1. WCl4 (#12): PET-MAD-S 1.6 (machine-learned potential) (remark: doubtful: it includes the strain energy of another functional's geometry) formation enthalpy -1.05 eV per atom [expt.: formation enthalpy -443.1 kJ/mol (298 K)]
2. Sc2Ag3Ga2 (#65): MACE-MPA-0 (machine-learned potential) formation enthalpy -0.33 eV per atom
3. Ba2CuGe2O7 (#113): MACE-MPA-0 (machine-learned potential) formation enthalpy -2.13 eV per atom
4. HfTi2Zn3 (#123): LDA (remark: doubtful: it includes the strain energy of another functional's geometry) formation enthalpy -0.21 eV per atom
5. Ta2NiGe (#11): HSE06 (remark: doubtful: it includes the strain energy of another functional's geometry) formation enthalpy -0.37 eV per atom
6. Cu6Zn5Al (#65): PBEsol formation enthalpy -0.13 eV per atom
7. CuPSe (#62): PBEsol formation enthalpy -0.14 eV per atom
8. Mo2STe3 (#6): LDA (remark: doubtful: it includes the strain energy of another functional's geometry) formation enthalpy -0.41 eV per atom